formula	space group	theory	result	experimental value
Mo3GaC2	Pmc2_1	r2SCAN meta-GGA	density 8.44 g/cm³; energy above competing phases 122 meV/atom; cohesive energy 5.87 eV/atom; states at Fermi level 0.39 per eV per atom	-
LiCo2Rh	Pm	r2SCAN meta-GGA	density 7.95 g/cm³; energy above competing phases 37 meV/atom; cohesive energy 4.17 eV/atom; states at Fermi level 0.65 per eV per atom	-
Sc3ZrCo3Pd4Sn4	R3m	DFT (PBEsol)	density 8.47 g/cm³; energy above competing phases 86 meV/atom; states at Fermi level 0.55 per eV per atom	-
CaTiP2O6	P-3m1	r2SCAN+U	density 2.81 g/cm³; energy above competing phases 334 meV/atom	-
icosahedral boron arsenide (B6As)	-	r2SCAN+rVV10	density 3.61 g/cm³; energy above competing phases -178 meV/atom; cohesive energy 6.05 eV/atom	density = 3.583 g/cm³ (boron carbide type, rhombohedral, 300 K, X-ray)
AgAuSe	C2/m	r2SCAN meta-GGA	density 9.24 g/cm³; energy above competing phases 6 meV/atom; cohesive energy 3.05 eV/atom; states at Fermi level 0.06 per eV per atom	-
Er(OH)Se	P21/c	r2SCAN+rVV10	density 7.11 g/cm³; energy above competing phases -4 meV/atom	-
YAu3O6	I4_1/a	r2SCAN meta-GGA	density 9.50 g/cm³; energy above competing phases -7 meV/atom; cohesive energy 4.26 eV/atom	-
La3Rh2Pt	P6_3/mcm	r2SCAN meta-GGA	density 8.89 g/cm³; energy above competing phases 19 meV/atom; cohesive energy 5.67 eV/atom; states at Fermi level 0.62 per eV per atom	-
Ta4Si	P2_1/m	r2SCAN meta-GGA	density 14.66 g/cm³; energy above competing phases 13 meV/atom; cohesive energy 7.67 eV/atom; states at Fermi level 0.55 per eV per atom	-
V3O7	P21/m	r2SCAN+U+rVV10	density 3.22 g/cm³; energy above competing phases 49 meV/atom; states at Fermi level 0.12 per eV per atom	V3O7 (C2/c): density = 3.58 g/cm³
GeMoSe5	P-1	r2SCAN+rVV10	density 5.16 g/cm³; energy above competing phases 47 meV/atom; cohesive energy 3.77 eV/atom	-
ZrSe4	P2_1	r2SCAN+rVV10	density 5.52 g/cm³; energy above competing phases 14 meV/atom; cohesive energy 4.34 eV/atom	-
GaCl2F	P-1	r2SCAN+rVV10	density 3.05 g/cm³; energy above competing phases 18 meV/atom; cohesive energy 3.51 eV/atom	-
Zn4SiN4	P42/nmc	r2SCAN meta-GGA	density 6.26 g/cm³; energy above competing phases 256 meV/atom; cohesive energy 3.49 eV/atom	-
CoSb2Te5	C2/m	r2SCAN+rVV10	density 6.72 g/cm³; energy above competing phases 111 meV/atom; cohesive energy 2.93 eV/atom; states at Fermi level 0.34 per eV per atom	-